harmonic transition-state theory on r²SCAN+rVV10//rev-vdW-DF2 predicts that the reaction SiHN(C(CH3)(NCH3))(CH3)* → Me-amd* + SiH* on Ni/Si-terminated NiSi(010) (axes b < a < c) (Me-amd: N,N'-dimethylacetamidinate) (remark: the same calculation in rev-vdW-DF2 missed its lab check on barriers) has a log10 of the forward rate coefficient in s⁻¹ at 200 °C of 8.3, a log10 of the forward rate coefficient in s⁻¹ at 300 °C of 9.2, a log10 of the forward rate coefficient in s⁻¹ at 400 °C of 9.8 and a log10 of the reverse reaction rate per site in s⁻¹ at unit coverages and 300 °C of 2.9.

HSE06 predicts that interstitial Pt in cubic scandium oxide [No. 206] (most stable configuration on the diffusion path) (remark: a rival form or path lies close; not checked against measurements) has a relaxation volume at charge +2, Fermi level at the top of the valence band of 14.5 Å^3 and a ΔV_rel (q = +2, EF = EC) of 17.1 Å^3.

HSE06 predicts that Ba incorporated on the Zr sublattice in zircon (ZrSiO4) has a shortest Ba–O separation, defect charge 0 of 2.34 Å, an off-center distance of the Ba dopant, charge state 0 of 0.01 Å, a shortest Ba–O separation, defect charge -1 of 2.35 Å, an off-center distance of the Ba dopant, charge state -1 of 0.03 Å, a shortest Ba–O separation, defect charge -2 of 2.39 Å and an off-center distance of the Ba dopant, charge state -2 of 0.00 Å.

rev-vdW-DF2 predicts that the elementary step PCH3* → CH3* + P* on the Al/Cu-terminated θ-CuAl2(101) surface has a stretched C-P bond length in the TS geometry (bond breaking) of 2.31 Å, a rigid-slab imaginary frequency at the first-order saddle point, given as a positive number of 347 cm⁻¹, a q_Bader(ads) at the TS of -1.73 e and a ZPE(TS) − ZPE(reactant state) of -0.07 eV.

DD-r²SCAN predicts that Se incorporated on the O sublattice in m-zirconia (O site surrounded by 4 Zr atoms averaging 2.21 Å away, m_tot(q = +5) = 1 μB, m_tot(q = +4) = 0 μB) (remark: it has rearranged away from the named sites; one charge is never the lowest (negative U); an unsure charge correction; the host also self-traps holes; such values missed their lab check) has a vertical excitation energy from the VBM to the defect level, initial charge state +5 of 1.54 eV.

r²SCAN + T-matrix and Boltzmann transport gives Nb on Ga's site in β-Ga2O3 [C2/m] (octahedral Ga site, charge +1, 1 unpaired electron, no free-carrier scattering, 1e20 defects/cm³) (remark: this method missed its lab check on dopants that give free carriers; the defect's scattering is probably a little low; leaves out scattering by the defect's spin or reorientation; the longest shear waves are probably too slow) a mean phonon-defect scattering rate τ⁻¹ at 1 THz from the force-constant perturbation VK alone of 0.086 ns⁻¹.

RPBE-D3//r²SCAN+rVV10 predicts that MoO2Cl2 on the fully Ge–Cl terminated Ge(111) surface (intact molecule, surface coverage 0.80 nm^-2) (remark: not checked against measurements) has a binding energy to the surface (negative if bound) of -0.31 eV.

r2SCAN predicts that a complex of Ti incorporated on the Hf sublattice and Al incorporated on the Zr sublattice in ordered Hf0.5Zr0.5O2 [No. 7] (polar orthorhombic phase, alternating Hf/Zr (001) layers, charge state -1) has a Bader charge of one O atom 3.9 Å from the defect center (lower value of the 2 types at that distance) of -1.38 e, a Bader charge on a single O atom at 3.9 Å from the defect centre, the higher of 2 distinct values there of -1.31 e, a Bader atomic charge at a single O site (distance to defect centre: 4.0 Å) of -1.30 e and a Bader atomic charge at a single Hf site (distance to defect centre: 5.3 Å) of 2.65 e.

r2SCAN predicts that the substitutional Cu-S pair (both on Ru sites) in ruthenium [No. 194] (96-site supercell, 4.81 Å apart on lattice sites 4.27 Å apart, no shared host neighbours) has a nearest S–Ru separation of 2.30 Å and a S off-site displacement of 0.51 Å.

r²SCAN+rVV10 with PBEsol's Born charges and ε∞ gives perovskite BaTiO3 with 2 Ca for Ba and 2 Hf for Ti in 8 formula units (one quasi-random cell, stress-free, space group Cm, pseudocubic axes a ≤ b ≤ c, single domain at 0 K and fixed strain) (remark: this method missed its lab check; functionals disagree over twofold along one direction; the cell is polar, so this may be a frozen ferroelectric's response) a directionally averaged static relative permittivity εr of 48.7, a static relative permittivity along the a axis of 59.7, an εb(0) of 59.7 and a zero-frequency relative permittivity for E ∥ c of 26.5.

harmonic transition-state theory on r²SCAN+rVV10//rev-vdW-DF2 predicts that the dissociation of adsorbed AlH3(N(CH3)3) into adsorbed AlH3 and adsorbed N(CH3)3 on Al-terminated NiAl(100) (remark: the same calculation in rev-vdW-DF2 missed its lab check on barriers) has a log10 of the forward rate coefficient in s⁻¹ at 200 °C of 1.5, a log10 of the forward rate coefficient in s⁻¹ at 300 °C of 3.7, a log10 of the forward rate coefficient in s⁻¹ at 400 °C of 5.3, a log10 of the reverse reaction rate per site in s⁻¹ at unit coverages and 300 °C of 5.7 and a log10 of the probability of reaction per surface impingement from the gas at 300 °C of 0.0.

RPBE gives an isolated Pd adatom at the A-type step (square microfacet) of Rh(111) (remark: the same calculation in r2SCAN+rVV10 missed its lab check on barriers) a terrace hopping barrier, upper terrace of 0.113 eV, a hop barrier for an adatom attached at the step's foot, moving along the step of 0.436 eV, a step-descent barrier by hopping, from the upper step edge of 0.460 eV, a saddle-point energy for hopping down the step relative to the terrace-diffusion saddle point of 0.374 eV, an exchange barrier for interlayer transport down the step, measured from the upper-edge site of 0.745 eV and an ES barrier for descent by exchange, E_saddle(step) − E_saddle(terrace) of 0.659 eV.

PBEsol predicts that Pb-alloyed SrTiO3 perovskite with 4 Pb on the Sr sublattice per 8 formula units (one stress-free SQS supercell, P42mc symmetry, apc ≤ bpc ≤ cpc) (remark: not checked against measurements; omits the quantum motion that keeps real SrTiO3 non-polar; includes local shifts around the defects) has an average a-axis polar displacement of titanium atoms of 0.000 Å, a mean Ti polar displacement ⟨ub⟩ of 0.000 Å and an avg. Ti polar shift ∥ c of 0.213 Å.

r2SCAN predicts that (010) cleavage of titanium disilicide [No. 63] (C49 structure, a < c < b) (remark: this method missed its lab check; leaves out plastic flow and lattice trapping) has a mode I critical stress intensity factor from the Griffith criterion, minimized over crack-front directions of 0.89 MPa m^0.5 and a Griffith K_Ic for the toughest crack-front direction of 0.91 MPa m^0.5.

rev-vdW-DF2 predicts that an ordered monolayer of the thiol C10H5F17S (R-SH → RS* + ½ H2, R = 1H,1H,2H,2H-perfluorodecyl) on bare CoSi2(111), ending in a Si-Co-Si trilayer (2.34 molecules per nm², 2 per cell) (remark: this kind of calculation missed its lab check; such tilts were far too large) has a tail tilt ⟨θ⟩ from the surface normal of 52.5 deg.

r²SCAN+rVV10 gives 2L WSSe (SWSe–SeWS, AbA BcB stacking) (1 GPa pressure applied perpendicular to the layers, first letter is the lowest site, anion sites in capitals) (remark: not checked against measurements) a Γ-point valence band edge referenced to the upper vacuum level of -5.815 eV, a proportion of the valence-band-edge state localised in layer 1 from the bottom of 45 %, a proportion of the valence-band-edge state localised in layer 2 from the bottom of 55 %, a conduction band minimum at 0.55 of the way along Γ–K relative to the top vacuum level of -4.262 eV, a layer-projected weight of the conduction band minimum (CBM) on layer 1 from the bottom of 58 % and a layer-projected weight of the conduction band minimum (CBM) on layer 2 from the bottom of 42 %.

rev-vdW-DF2 predicts that the band of the symmetric Si-H stretch of SiH2 bonded to two O (one mode per cell) at the reacting site after the step O-SiH3* + H2O → O-SiH2(OH)* + H2 (earlier: SiH3(NiPr2) binds at O-H and loses NiPr2 as HNiPr2) on amorphous InGaZnO4 with 6.9 OH per nm² (1.2 nm² cell) (remark: such values missed their lab check in r2SCAN+rVV10; one small patch, and a learned potential made the glass; the product may have lower forms) has a harmonic frequency ω of 2091 cm⁻¹.

HSE06 gives interstitial O near the interface of amorphous Al2O3 on amorphous In3GaZn2O8 (5.0 Å into the amorphous Al2O3 from interface 2, bonded to 2 Al + 1 O at charge 0, bonded to 3 Al at charge -2) (remark: one site in one model; its depth differs with its charge; this method missed its lab check) a (0/-2) charge transition level above the VBM of amorphous In3GaZn2O8 of 1.55 eV, a (0/-2) charge transition level below the CBM of amorphous In3GaZn2O8 of 0.71 eV, a (0/-2) charge transition level above the VBM of amorphous Al2O3 of 1.81 eV and a (0/-2) charge transition level below the CBM of amorphous Al2O3 of 3.62 eV.

PBE0-D3(BJ)//ωB97X-D3(BJ) predicts that gaseous NbF5(py) (name: pentafluoro(pyridine)niobium) (remark: not checked against measurements) has a vertical ionization potential of 10.59 eV, an adiabatic IP of 10.18 eV, a vertical first electron affinity of 1.06 eV, an adiabatic electron affinity of 1.21 eV and a vertical electron detachment energy of the anion of 1.90 eV.

r²SCAN+rVV10 + transition-state theory with a kT/h prefactor gives an O vacancy near the interface of amorphous SiO2 on β-Ga2O3(-201) (5.1 Å into the amorphous SiO2 from interface 1, total charge 0, reaction: Si-Si + H2 → Si-H + H-Si) (remark: one path at one site in one model; not checked against measurements) a log10 of the ZPE-corrected reverse rate constant in s⁻¹ at 125 °C of -17.7 and a log10 of the ZPE-corrected reverse rate constant in s⁻¹ at 400 °C of -5.0.

r2SCAN predicts that an O atom (bonded to 1 In and 3 Zn; 3.16 Å from the defect) at an O vacancy (charge 0; the missing O was bonded to 1 In and 3 Zn; nearest metals Zn at 1.6 Å, Zn at 1.8 Å, Zn at 1.8 Å, In at 2.6 Å and Zn at 3.1 Å) in amorphous In-Zn oxide (In:Zn = 1:3) (remark: not checked against measurements; a learned potential made the glass; with the core hole its sign may differ) has an initial-state O 1s core-level binding energy shift relative to the O average in the defect-free film of -0.21 eV and an O 1s binding energy shift in the initial-state approximation, relative to the same atom without the defect of 0.11 eV.

HSE06 predicts that a complex of Zn incorporated on the Al sublattice and Hf incorporated on the Al sublattice in 2H-aluminum nitride (minimum-energy configuration at every charge state) (remark: not checked against measurements) has a formation energy change ΔE_form at the VBM for defect charge +1 and a -1.5% hydrostatic change in cell volume of 238 meV, a formation energy change ΔE_form at the VBM for defect charge +1 and a +1.5% hydrostatic change in cell volume of -233 meV, a strain-induced shift in formation energy under -2% in-plane biaxial strain on (001), q = +1, EF = E_VBM of 494 meV, a strain-induced shift in formation energy under +2% in-plane biaxial strain on (001), q = +1, EF = E_VBM of -490 meV, a strain-induced shift in formation energy for the lowest-energy defect orientation, uniaxial stress along [100], -1% strain, q = +1, EF = E_VBM of 81 meV and a strain-induced shift in formation energy for the lowest-energy defect orientation, uniaxial stress along [100], +1% strain, q = +1, EF = E_VBM of -88 meV.

PBEsol ΔSCF on r²SCAN geometries gives a Hf atom (bonded to 6 O at 1.99 to 2.63 Å; bonded to the added O; 2.5 Å into the monoclinic HfO2(010) from the electrode's outer plane) at interstitial O (1.5 Å outside the electrode's outer plane) in a stack of m-HfO2(010) between Mo(110) electrodes (remark: atoms' shifts narrowly missed their lab check; one small model of the interface; a final state screened by an electron from the metal, up to 1 eV under the poorly screened one; the oxide's binding energies are probably too high) a shift in Hf 4f core-electron binding energy (CEBE) on going from HfF4 gas (vacuum-level zero) to the solid (Fermi-level zero) of -8.68 eV.

LAK on r²SCAN geometries predicts that an O atom (neighbours Zn at 2.07 Å (which has 3 O), Zn at 2.11 Å (5 O), Zn at 2.11 Å (4 O), Zn at 2.14 Å (4 O), In at 2.24 Å (6 O); 2.58 Å from the defect) at an O vacancy (charge 0; the missing O was bonded to 4 Zn; nearest metals Zn at 1.7 Å, Zn at 1.7 Å, Zn at 1.8 Å, Zn at 2.4 Å and Zn at 3.2 Å) in amorphous oxide of In and Zn in the atomic ratio 1:5 (remark: such values missed their lab check; a learned potential made the glass) has a ¹⁷O quadrupolar coupling constant C_Q of -1.74 MHz and an EFG asymmetry parameter η of 0.70.

r²SCAN on r²SCAN+rVV10 geometries gives the reaction Si-C + H2S → Si-SH + H-C of one molecule with one Si-C bond in hydrogenated amorphous silicon carbide (SiC:H) with 42% H (modelled as Si40C44H60) (at one 1.9 Å bond picked as typical, with the attacked Si bonded to 4 C, and the leaving C to 2 H and 2 Si at angles of 106°, 108° and 109° to the bond) (remark: the same calculation in r2SCAN+rVV10 missed its lab check on reaction energies; the glass is a bond-switching model) an energy of the product minus that of the free molecule plus the empty glass of 2.64 eV.

r²SCAN+rVV10//rev-vdW-DF2 gives SiBr2I* → SiBr2* + I* on the Si-terminated Mo5Si3(110) surface (remark: the same calculation in rev-vdW-DF2 missed its lab check; further bonds break past the saddle) a forward barrier Ea,fwd, referenced to the adsorbed reactant of 0.19 eV.

r²SCAN+rVV10 predicts that the band of the Mo-C stretch of C bonded to three Mo and O (one mode per cell) at the reacting site after the step W(CO)6 → W(CO)5* + CO* on clean Mo(110) surface (1.1 nm² supercell) (remark: such values missed their lab check in r2SCAN+rVV10; the product may have lower forms) has a harmonic frequency ω of 406 cm⁻¹.

RPBE on r²SCAN geometries gives W diffusing interstitially in niobium diboride [No. 191] (remark: not checked against measurements; a lower path may be missing) a migration barrier within the (001) plane of 1.99 eV, an Em (3D) of 2.70 eV, a solution energy at the highest saddle point, relative to bulk W of 12.06 eV and a migration barrier for purely interstitial diffusion, without occupying a host lattice site of 1.47 eV.

HSE06 predicts that H incorporated on the As sublattice in ordered AlSb0.5As0.5 [No. 115] (ordered alloy) (remark: a lower state may be missing; a further charge may be stable) has a most positive thermodynamically stable charge state of 2 e.

HSE06 ΔSCF predicts that an O atom (bonded to 1 Al at 1.82 Å and 2 Zr at 2.09 to 2.11 Å; 2.4 Å from the defect's centre; at the interface) at an O vacancy (charge +1; spin moment 1 μB; 1.8 Å into the amorphous ZrO2 from the interface) in a stack of amorphous ZrO2 on amorphous Al2O3 (remark: atoms' shifts narrowly missed their lab check; one small model of the interface; the mean of any spin-split line) has a change in the same atom's O 1s binding energy on introducing the defect of 0.57 eV.

RPBE on rescaled r²SCAN geometries predicts that a free-standing [100] nanowire (d = 2.04 nm) of tungsten disilicide [No. 139] (78 atoms/cell, cell formula W26Si52) (remark: functionals differ widely on its moments; its moments gain little, and may vanish with more k-points) has a g(EF), electronic density of states per atom at the Fermi level of 0.466 states/(eV atom).

LDA predicts that rutile TiO2 with 1 Y for Ti and 1 V for Ti in 16 formula units (lowest arrangement found, stress-free, space group P1) (remark: not checked against measurements; the rutile cell can't hold a distortion that may lower it) has a computed energy gap of 1.71 eV.